Crystal	System	Theory	Si–F(leaving group) distance [Å]	Magnitude of the unstable-mode frequency [1/cm]	Length of the forming Si–O bond [Å]	Angle between the incoming and leaving groups at the reaction center [deg]
first transition state in the aqueous cleavage of the Si-F bond of Si(SiH3)3-F (a cluster model of silicon after a halogen's etch) by water	2 further explicit waters, in pure water, associative path; at this point: Si-O forms	B3LYP-D4/C-PCM	1.722	59	1.901	81